Within PBE, the (100) surface of HfZrTi2N4 in I4/mmm (4.4 Å film) (remark: doubtful: it includes the strain energy of another functional's geometry) is found to have a surface energy σ of 1.37 J m-2.
Within PBEsol, the (112̄0) facet of AlCu in #187 (9.7 Å thick layer) is found to have a surface energy σ of 1.30 J m-2.
The (010) surface of Ti6CN5 in C2/m (4.5 Å film) was studied in PET-OMat-S (machine-learned potential), where its surface energy σ equals 2.76 J m-2.
The (100) surface of Na2CdSnTe4 in I-42m (12.3 Å film) was studied in PBEsol, where its surface energy σ equals 0.19 J m-2.
Within LDA, the (101̄0) facet of Cd₃MgZn₂O₆ in #157 (10.1 Å thick layer) (remark: doubtful: it includes the strain energy of another functional's geometry) is found to have a surface energy σ of 1.07 J m-2.
Within PBEsol, the (11-20) surface of hcp Al in P63/mmc (10.0 Å film) (remark: doubtful: it includes the strain energy of another functional's geometry) is found to have a surface energy σ of 1.11 J m-2. Measurements on Al (Fm-3m) find a mean surface energy of 0.98 J/m² (solid-vapor surface).
Within r2SCAN, the (112̄0) facet of rhombohedral LaAlO₃ (10.7 Å thick layer) is found to have a surface energy σ of 1.51 J m-2.
The (0001) facet of GaInO₃ in #148 (14.1 Å thick layer) was studied in LDA (remark: doubtful: it includes the strain energy of another functional's geometry), where its surface energy σ equals 1.42 J m-2.
Within LDA, the (112̄0) facet of AgInSe₂ in #156 (4.3 Å thick layer) is found to have a surface energy σ of 0.30 J m-2.
The (010) surface of GaAlAs2 in Pmc21 (13.8 Å film) was studied in PET-OMAD-S (machine-learned potential), where its surface energy σ equals 0.69 J m-2.
Within revPBE, the (001) facet of InBi in #129 (9.8 Å thick layer) (remark: doubtful: it includes the strain energy of another functional's geometry) is found to have a surface energy σ of 0.07 J m-2.
The (101̄0) facet of MgZnO₂ in #166 (3.5 Å thick layer) was studied in SevenNet-0 (machine-learned potential), where its surface energy σ equals 1.43 J m-2.
The (100) facet of GaAl₂N₂As in #119 (6.8 Å thick layer) was studied in LDA, where its surface energy σ equals 1.05 J m-2.
The (101̄0) facet of wurtzite ZnO in #186 (11.2 Å thick layer) was studied in PW91 (remark: doubtful: it includes the strain energy of another functional's geometry), where its surface energy σ equals 1.06 J m-2.
Within PBE, the (112̄0) facet of InScNP in #160 (3.8 Å thick layer) (remark: doubtful: it includes the strain energy of another functional's geometry) is found to have a surface energy σ of 0.43 J m-2.
Within PBE, the (010) facet of monoclinic Cu₂SnS₃ (17.4 Å thick layer) is found to have a surface energy σ of 0.39 J m-2.
The (112̄0) facet of Y₂ScAlN₄ in #160 (4.9 Å thick layer) was studied in PET-OMAD-S (machine-learned potential), where its surface energy σ equals 2.46 J m-2.
The (10-10) surface of wurtzite AlN in P63mc (8.1 Å film) was studied in r2SCAN, where its surface energy σ equals 2.39 J m-2.
The (0001) facet of hcp Pb (5.8 Å thick layer) was studied in MEAM (force field), where its surface energy σ equals 0.34 J m-2. Experimentally, Pb (Fm-3m) has a mean surface energy of 0.56 J/m² (generally measured just below the melting point).
The (001) facet of hübnerite (MnWO₄) (7.5 Å thick layer) was studied in PET-OMat-S (machine-learned potential), where its surface energy σ equals 1.14 J m-2.
The (001) facet of 3C-Ag (12.4 Å thick layer) was studied in SCC-DFTB (tight binding), where its surface energy σ equals 1.19 J m-2. As measured, Ag (Fm-3m) has a mean surface energy of 1.14 J/m².
The (10-10) surface of NiAl in R-3m (7.1 Å film) was studied in PBE, where its surface energy σ equals 1.40 J m-2.
Within PBEsol, the (110) facet of Pd in #225 (11.0 Å thick layer) is found to have a surface energy σ of 2.06 J m-2. When Pd (fcc, Fm-3m) is measured, the mean surface energy is 2.1 J/m².
The (110) facet of PtSn4-type IrSn₄ (11.3 Å thick layer) was studied in r2SCAN (remark: doubtful: it includes the strain energy of another functional's geometry), where its surface energy σ equals 0.76 J m-2.